Calculated properties

According to r²SCAN+rVV10, C10H15ClCuN2O2S (space group P-1) has a distance to the convex hull of 196 meV per atom, a cohesive energy Ec of 4.49 eV per atom and a ρ of 1.79 g/cm^3. According to r²SCAN, InZnMg₂Ba (space group I4mm, #107) has a ΔHf of -0.28 eV per atom. According to r²SCAN+SOC, Cu3FeS4 (space group P-43m) has a spin magnetization of 0.23 T. At the r²SCAN level, CuIrZrHf (space group F4̄3m, #216) shows an elastic shear modulus of 42.8 GPa, a modulus of elasticity of 118 GPa, a Poisson's ratio of 0.39, a ρ of 12.6 g/cm^3, a bulk modulus under hydrostatic loading of 172 GPa and a universal anisotropy factor AU of 0.12. At the r²SCAN+rVV10 level, C19H17BrO2 (space group P21) shows a DOS effective mass md* of the conduction band of 4.8 m_e, a NC (300 K) of 2.6e+20 cm⁻³, a splitting between the lowest and second-lowest conduction bands of 0.00 eV, a hole effective mass of 39 m_e, a hole DOS effective mass of 15 m_e and a VB effective density of states at 300 K of 1.5e+21 cm⁻³. According to r²SCAN+U, CoPO4 (space group I-4) has a mn* parallel to the (001) plane of 6.4 m_e. At the r²SCAN+rVV10 level, KAmSe4 (space group P4/nbm) shows a net magnetization of 1.01 μ_B/atom. According to r²SCAN+SOC, NbK₂BrCl₆ (space group P1, #1) has a valence-band spin splitting of 5 meV, a valence-band linear Rashba/Dresselhaus spin-splitting coefficient of 0.06 eV Å, a magnitude of the conduction-band spin splitting of 4 meV and a spin-splitting coefficient α for conduction electrons of 0.08 eV Å. According to r²SCAN, Sc₆GeS₄ (space group Cmcm, #63) has an abs. cross section per particle volume (small sphere in water, 400–700 nm) of 30 μm²/μm³ and an abs. cross section per particle volume (small sphere in water, 700–1350 nm) of 7.8 μm²/μm³. According to r²SCAN, CuNi₉Sb₂ (space group P4/mmm, #123) has a mean Bader atomic volume of nickel of 11.2 Å^3, a mean Bader atomic volume of copper of 10.7 Å^3 and a mean Bader atomic volume of antimony of 16.0 Å^3. According to HSE, CuBaPS₄ (space group I4̄, #82) has a theoretical minimum direct energy gap of 3.26 eV and a theoretical Eg^SOC of 3.14 eV. At the r²SCAN+rVV10 level, SrSbAs (space group P2₁/m, #11) shows a Sb quadrupolar coupling magnitude of 138 MHz, a highest-frequency Sb NQR line of 41.4 MHz, an arsenic electric field gradient (Vzz) of 30.2 ×10²¹ V/m², an EFG asymmetry parameter η at the As site of 0.01, an As quadrupolar coupling magnitude of 227 MHz and a highest-frequency As NQR line of 114 MHz.